Computed values

PBEsol run on Rh (Fm3̄m, cubic), atomic H_ads on the (111) face, H in a mid-terrace hcp site on unreconstructed vicinal (332), coordinated to 3 terrace Rh, close-packed B-type steps (triangular microfacet), terrace width 12.3 Å, one H per 8.0 Å of step (remark: not checked against measurements) finished: relative energy ΔE with respect to the most favorable terrace site = 0.02 eV
rev-vdW-DF2 run on the reaction SiF3* → SiF2* + F* on Si-terminated ZrSi2(021) (axes c < a < b) (remark: the barrier may be too low, as DFT didn't follow the whole path) finished: TS Si···F distance (bond cleavage) = 2.34 Å, rigid-slab imaginary frequency at the first-order saddle point, given as a positive number = 90 cm^-1, q_ads(TS), net Bader charge = -0.94 e, zero-point vibrational energy correction to the forward reaction barrier = -0.04 eV
TASK run on substitutional Ga on the As site near the interface of Al₂O₃ on In₀.₅Ga₀.₅As(110), 9.1 Å deep in In₀.₅Ga₀.₅As, measured from interface 2 (lower (110) face of In₀.₅Ga₀.₅As against Al₂O₃), 2 Ga + 2 In neighbours (remark: one site in one model; the same calculation in HSE06 missed its lab check) finished: spacing of the (q/q−1) and (q+1/q) charge transition levels, U_eff = ε(q/q−1) − ε(q+1/q), at q = +1 = 0.18 eV, spacing of the (q/q−1) and (q+1/q) charge transition levels, U_eff = ε(q/q−1) − ε(q+1/q), at q = 0 = 0.62 eV, spacing of the (q/q−1) and (q+1/q) charge transition levels, U_eff = ε(q/q−1) − ε(q+1/q), at q = -1 = 0.26 eV
HSE06 run on N on O's site near the interface of amorphous Al2O3 on amorphous InGaZn4O7, 6.4 Å into the amorphous InGaZn4O7 from interface 1 (remark: one site in one model; a nearby site is lower; a lower state of another sort isn't counted; includes a wider rearrangement of the stack; this method missed its lab check) finished: Fermi level above the amorphous InGaZn₄O₇ VBM at which charge states +5 and +3 have equal formation energy = 1.40 eV, Fermi level above the amorphous InGaZn₄O₇ VBM at which charge states +5 and +2 have equal formation energy = 1.34 eV
r2SCAN run on chlorine substituting for oxygen in amorphous InGaZnO₄ with a low density of 4.75 g/cm³, O site originally coordinated by Ga (1.82 Å) and two In (2.06 and 2.11 Å) (remark: a learned potential made the glass; not checked against measurements; one site in one model; a lower form of another sort isn't counted) finished: Fermi level, counted upwards from the conduction band minimum, at which the ion takes two electrons and parts into a neutral O vacancy and a distant ion (charge +1) = -0.19 eV
r2SCAN+rVV10//rev-vdW-DF2 run on *SiH₄ → *SiH₃ + *H on Ru(0001) predosed with chlorine to 6.9 atoms nm⁻², periodic surface cell of 1.02 square nanometres (remark: not checked against measurements; it may split as it lands) finished: reaction energy for separately adsorbed reactants and products = -0.35 eV
PBEsol on r2SCAN geometries run on NiSi₂ (Fm3̄m, cubic), Ni vacancy (Va_Ni) diffusion, self-diffusion, rich conditions limited only by precipitation of the pure elements or spontaneous vacancies, not by secondary compounds (remark: the same calculation in r2SCAN missed its lab check; diffusion in real samples may be far faster) finished: E_a for diffusion, equilibrium c_v, Ni-rich = 5.63 eV, E_a for diffusion, equilibrium c_v, Si-rich = 4.28 eV
TASK run on near-interface V_O, amorphous HfO₂ on 1L WS₂, at a depth of 6.1 Å in amorphous HfO₂ from interface 2, 3-fold coordinated by Hf (remark: one site in one model; shallow levels aren't counted; a nearby site is lower; a lower state of another sort isn't counted; a lower structure may be missing) finished: stable charge state across the band gap of monolayer WS₂ = 2 e